DFT results

crystal; symmetry; system; method; result; experiment
GeO; I4/m; -; r2SCAN+rVV10; lowest optical phonon at the zone centre (negative if imaginary) 50.87 cm⁻¹; -
ZrNi2B2; I4/mmm; -; PBEsol; "lowest optical phonon at the zone centre (negative if imaginary) 189.8 cm⁻¹; resistivity from phonons at 300 K (in the basal plane) 20.44 μΩ cm; resistivity from phonons at 300 K (along c) 8.695 μΩ cm; electron-phonon coupling constant λ 0.331; electrons' mean free path at 300 K 8.026 nm"; -
tetragonal GaMoO4F; P4/nmm, tetragonal; at 4 gigapascals; r2SCAN; lowest optical phonon at the zone centre (negative if imaginary) -113.9 cm⁻¹; -
orthorhombic TaPt5; Cmmm, orthorhombic; at 8 gigapascals; PET-MAD-S 1.6 (machine-learned potential); lowest optical phonon at the zone centre (negative if imaginary) 95.99 cm⁻¹; -
orthorhombic Ti2MoAl5; Pmmm, orthorhombic; -; HSE12s; lowest optical phonon at the zone centre (negative if imaginary) 167.2 cm⁻¹; -
monoclinic Sc2InAlN4; Pm, monoclinic; -; SOGGA; lowest optical phonon at the zone centre (negative if imaginary) 110.8 cm⁻¹; -
tetragonal Cs2SCl4Br2; I4/mmm, tetragonal; -; r2SCAN; "lowest optical phonon at the zone centre (negative if imaginary) 44.98 cm⁻¹; mean electronic relative permittivity 3.564; long-wavelength refractive index (mean over directions) 1.888; birefringence (extraordinary less ordinary index) 0.116"; -
inverse perovskite Ca3SnO; -; (111) in-plane biaxial strain of +0.75%; rev-vdW-DF2; lowest optical phonon at the zone centre (negative if imaginary) 109.1 cm⁻¹; -
zinc-blende InSb; -; +2.4% uniaxial deformation along [001]; PBEsol; "lowest optical phonon at the zone centre (negative if imaginary) 170.7 cm⁻¹; mean lattice thermal conductivity at 300 K 13.71 W/(m K); lattice thermal conductivity across the c axis at 300 K 13.56 W/(m K); lattice thermal conductivity along the c axis at 300 K 14.00 W/(m K); mean lattice thermal conductivity at 300 K with a single isotope of each element 13.79 W/(m K)"; "InSb (F-43m): thermal conductivity = 0.16 W/(cm K) (300 K, lattice part, n-type); unstrained InSb (F-43m): thermal conductivity = 0.17 W/(cm K) (273 K); unstrained InSb (zincblende, F-43m): thermal conductivity = 18 W/(m K) (298 K)"
cubic MgTaZn2; Fm-3m, cubic; -; HSE12; lowest optical phonon at the zone centre (negative if imaginary) 149.1 cm⁻¹; -
Sn2GeC5; Pm; -; PET-MAD-S 1.6 (machine-learned potential); lowest optical phonon at the zone centre (negative if imaginary) 63.05 cm⁻¹; -
trigonal SrPb2S3; P-3m1, trigonal; -; r2SCAN; "lowest optical phonon at the zone centre (negative if imaginary) 41.02 cm⁻¹; mean lattice thermal conductivity at 300 K 1.232 W/(m K); lattice thermal conductivity across the c axis at 300 K 1.243 W/(m K); lattice thermal conductivity along the c axis at 300 K 1.211 W/(m K); mean lattice thermal conductivity at 300 K with a single isotope of each element 1.234 W/(m K)"; -
rhombohedral ordered SnSe0.75Te0.25; R-3m, rhombohedral; (0001) in-plane biaxial strain of -0.75%; PET-OMat-S (machine-learned potential); lowest optical phonon at the zone centre (negative if imaginary) -32.71 cm⁻¹; -
tetragonal Ca6MgCd3Al2; I4mm, tetragonal; -; r2SCAN; lowest optical phonon at the zone centre (negative if imaginary) 37.04 cm⁻¹; -
IrPd7; Fm-3m; -; GFN1-xTB (tight binding); lowest optical phonon at the zone centre (negative if imaginary) 84.00 cm⁻¹; -
HfZn3; P4/mmm; -; PBEsol; lowest optical phonon at the zone centre (negative if imaginary) 105.2 cm⁻¹; -